ZrTa3WC5 (space group Cm) | DFT-PBEsol | minimum distance from C to its nearest neighbors 2.171 angstrom | first-shell C bond distance (max.) 2.293 angstrom